First-principles data

| Formula | Space group | System | Theory | Remark | Result |
|---|---|---|---|---|---|
| InGaZnO4 (indium gallium zinc oxide) | #10 | substitutional Rh on the Ga site, cation-ordered structure, total magnetic moment 2 μB for q = 0 and 1 μB for q = -1 | DFT (r2SCAN) | one charge would lose its carrier to a band; this method missed its lab check | charge-state transition level (0/-) referenced to the VBM 2.12 eV; charge-state transition level (0/-) under the CBM -0.33 eV |
| Hf on Mo(100) in pseudomorphic registry | - | - | r²SCAN+rVV10 | this method missed its lab check on wetting; the slab's magnetism may be an artefact | ΔE_f (ML 1) per atom vs. unstrained bulk metal, negative for wetting -1.25 eV; film growth energy per atom for monolayer 2, referenced to the relaxed bulk metal 0.08 eV; film growth energy per atom for monolayer 3, referenced to the relaxed bulk metal 0.13 eV; formation energy of the first monolayer per unit area, from the bulk metal and the bare substrate -2.03 J/m^2; E_b(1 ML) = (E_slab + N E_atom − E_ML/slab)/N 7.94 eV; burial energy per atom of the first monolayer, below the substrate's top layer 1.23 eV |
| aqueous H2O + Ti(OH)3(OHf(OH)3) reaction that gives Hf(OH)4 + Ti(OH)4 | - | 1 M in pure H2O, no dissociation, no explicit solvent waters | ωB97M-V/SMD//B3LYP-D4 | checked against only a few measurements | ΔG_rxn at 25 °C 13.5 kJ mol⁻¹; reaction energy (electronic, no ZPE or thermal corrections) 45.4 kJ mol⁻¹ |
| gaseous methoxo(methyl)bis(methylcyclopentadienyl)hafnium (Hf(MeCp)2Me(OMe)) | - | O atom (bonded to C and Hf), free gas-phase molecule | PBEsol ΔSCF on r²SCAN+rVV10 geometries | its lab check passed, but lacked some of these elements | O 1s core-electron binding energy (CEBE) relative to vacuum after calibration to a single measured line 536.62 eV; O 1s chemical shift referenced to the oxygen atom bonded to 2 H in the free H2O molecule -3.28 eV |